DFT results

PbSnSTe (space group P2/m) was studied in LDA, where its computed E_g equals 0.0 eV. Within PBE0, ordered CdS0.5Te0.5 (space group P3m1) is found to have a computed E_g of 1.6 eV. Within SOGGA11-X, KIrS2 (space group R3m) (+3% uniaxial strain along [0001]) is found to have a computed E_g of 4.4 eV. Within HLE17, InGa3As2Bi2 (space group Amm2) is found to have a computed E_g of 0.0 eV. GeS2 (space group P3_121) (+1.5% biaxial strain in the (0001) plane) was studied in r²SCAN, where its computed E_g equals 2.3 eV. When unstrained GeS2 (phase not stated) is measured, the band gap is 3.4 eV. Ag2PbSiTe4 (space group I-42m) was studied in HSE06, where its computed E_g equals 0.8 eV. Sr3GaPO3 (space group P63/mmc) was studied in r2SCANh, where its computed E_g equals 1.7 eV. Within HSE06, NaCuO (space group I4/mmm) is found to have a computed E_g of 2.7 eV.